Calculated properties

| formula | case | theory | remark | net spin on the atom (in its Voronoi cell) [electrons] |
|---|---|---|---|---|
| monoclinic hafnia | (Nb_Hf + N_i) complex, charge -1, spin 1/2, about C1 symmetry, nucleus: Hf with 7 O at 2.03 to 2.86 Å and 1 N at 2.18 Å, 3.53 Å from the atom with the most spin | PBEsol on HSE06 geometries | this charge is never the stable one | 0.014 |